Calculated properties

Ba2HfNbTe6 (space group Cm) by r²SCAN → mass per unit volume 6.22 g/cm³, formation energy with respect to competing phases 65 meV atom⁻¹, energy of cohesion 4.29 eV atom⁻¹
HfTi2Mn8Zn (1 1 -1) surface (space group Cm) by r²SCAN → surface energy γ 1.93 J m-2
CaVC (space group C2/m) by r²SCAN → mass per unit volume 3.46 g/cm³, formation energy with respect to competing phases 311 meV atom⁻¹, energy of cohesion 4.91 eV atom⁻¹, electronic DOS g(EF) 0.30 per eV per atom
Cu2Mo2Te5 (space group P21/m) by r2SCAN+rVV10 → cell volume per atom 23.2 Å³ per atom